Formula  Space group  Case  Functional  Remark  Result
Co2Ir2Ni  Cm  -  PET-OMat-S (machine-learned potential)  -  Hill shear modulus 123.0 GPa; E_VRH 306.6 GPa; maximum zone-centre phonon frequency ω_max of the modelled cell 232.1 cm-1; mixing energy relative to Ir4Ni and Co4Ni in the I4/m structure 15.01 meV atom⁻¹; Poisson's ratio (Voigt–Reuss–Hill average) 0.247; longitudinal wave velocity of the polycrystalline aggregate 4.919 km s⁻¹
ScLu3Zr2  P-62m  -  r²SCAN+SOC  -  heat of formation 0.02 eV/atom
intermetallic TiIn  P4/mmm  with the lattice vectors of MnIn  HSE06  -  average DOS within approximately ±0.2 eV of the Fermi level 0.557 states/eV per atom; average band velocity magnitude at E_F 5.148 10⁵ m/s
Cd3HgS3Se  R3m  -  LDA  -  directional harmonic mean hole mass ⟨1/m_h*⟩⁻¹ 0.133 mₑ
Cu2AgPSe4  I-42m  -  r2SCAN  -  electron effective mass m* 0.09 mₑ
Pb2MgSnTe4  R3m  +2% biaxial strain in the (11-20) plane, other dimensions held  r2SCAN  without LO-TO splitting  highest optical phonon frequency at Γ 193 cm-1
Pb2CdS3 (lead cadmium sulfide)  Immm  +3% (001) biaxial strain  PBEsol  doubtful  mean high-frequency relative permittivity 14.19; long-wavelength index of refraction (isotropic average) 3.767
Mg2AuInSe4 (magnesium gold indium selenide)  Cm  -  HSE06  -  calculated smallest direct gap 0.759 eV
CdN6 (cadmium nitride)  C2  uniaxial [100] strain of -1.2%  SevenNet-l3i5+D3(BJ) (machine-learned potential)  -  volume 13.6 Å³/atom
NaLi2AcP2 (sodium lithium actinium phosphide)  P-3m1  -1.5% (0001) biaxial strain  PBEsol  -  volume 19.3 Å³/atom
intermetallic NbMoPd  P4/nmm  -1% (001) biaxial strain  PBEsol  -  volume 15.7 Å³/atom
intermetallic BaMgPd2Ag2  P-3m1  -  HSE06  -  lowest optical phonon frequency at Γ (imaginary shown as negative) 27.28 cm-1